DFT results

| Crystal | Space group | System | Functional | Result | observed |
|---|---|---|---|---|---|
| AcMnSi | #129 | - | r2SCAN | crystal density 6.98 g/cc; energy relative to the most stable decomposition products -35 meV/atom; E_coh 4.33 eV atom⁻¹; D(EF) 0.28 per eV per atom | - |
| T-YTaO4 | - | - | PBE | crystal density 7.30 g/cc; energy relative to the most stable decomposition products 13 meV/atom; E_coh 7.38 eV atom⁻¹ | YTaO4 (phase not stated): density = 7.5 g/cm³ (Nb-activated phosphor) |
| BiPdO2Br | #107 | - | r2SCAN+rVV10 | crystal density 7.99 g/cc; energy relative to the most stable decomposition products 184 meV/atom; E_coh 3.65 eV atom⁻¹ | - |
| Si2O3Br2 | #146 | - | r2SCAN | crystal density 2.93 g/cc; energy relative to the most stable decomposition products 32 meV/atom; E_coh 5.17 eV atom⁻¹ | - |
| K2Mg5Pb3 | #139 | - | r2SCAN | crystal density 4.58 g/cc; energy relative to the most stable decomposition products -27 meV/atom; E_coh 2.10 eV atom⁻¹; D(EF) 0.34 per eV per atom | - |
| K4MgH6 | #167 | - | r2SCAN+rVV10 | crystal density 1.57 g/cc; energy relative to the most stable decomposition products 28 meV/atom; E_coh 2.10 eV atom⁻¹ | - |
| MnCoGe | P4/nmm | - | PBE | crystal density 7.63 g/cc; energy relative to the most stable decomposition products 59 meV/atom; E_coh 4.35 eV atom⁻¹; D(EF) 0.39 per eV per atom | - |
| SrCo2Al9 | #191 | - | r2SCAN | crystal density 3.58 g/cc; energy relative to the most stable decomposition products -53 meV/atom; E_coh 4.03 eV atom⁻¹; D(EF) 0.13 per eV per atom | density = 3.49 g/cm³ (single crystal, measured density) |
| LiLa2SbO6 | P21/c | - | r2SCAN | crystal density 6.48 g/cc; energy relative to the most stable decomposition products -11 meV/atom; E_coh 5.77 eV atom⁻¹ | - |
| huntite-type YFe3(BO3)4 | #155 | - | r2SCAN+U | crystal density 4.09 g/cc; energy relative to the most stable decomposition products 17 meV/atom | - |
| CsAlO2 | Fd-3m | - | r2SCAN | crystal density 4.75 g/cc; energy relative to the most stable decomposition products -175 meV/atom; E_coh 5.26 eV atom⁻¹ | - |
| Mo3S4 | P63/m | no spin | r2SCAN | crystal density 5.36 g/cc; E_coh 4.83 eV atom⁻¹; D(EF) 0.69 per eV per atom | Mo3S4 (R-3): density = 5.2 g/cm³ (X-ray density from lattice parameters) |